Simulation summary

[AM05] cubic AlSrO3 [Pm-3m], under +3% shear between [110] and [001]: DOS near EF (about ±0.2 eV) = 0.746 states/eV per atom, strain energy per atom = 2.037 meV per atom, shear stress σs = 2.076 GPa
[N12] rhombohedral Ga2In3As5 [R3m], -1.5% biaxial strain parallel to (0001): strain energy per atom = 5.028 meV per atom, mean in-plane normal stress in the tension-positive convention = -2.007 GPa
[rVV10] tetragonal ZnMnS2 [P-4m2]: me* = 0.27 m₀
[hybrid DFT (HSE06)] HfPtPdAg [I-4m2]: ΔHf = -0.80 eV per atom